{"compound": "Ir1 Ni1 Pt1", "space_group": "P3m1, no. 156", "method": "vdW-DF-C09", "remark": "doubtful: it includes the strain energy of another functional's geometry", "formation energy [eV per atom]": 0.1}
{"compound": "Mn5 Pd1", "space_group": "P-62m, no. 189", "method": "SevenNet-l3i5 (machine-learned potential)", "formation energy [eV per atom]": 0.1}
{"compound": "As3 P1 Sc4", "space_group": "Pm-3m, no. 221", "method": "DFT-r2SCAN", "formation energy [eV per atom]": -1.6}
{"compound": "Pd6Ga", "space_group": "R-3", "method": "DFT-r2SCAN", "formation energy [eV per atom]": -0.2}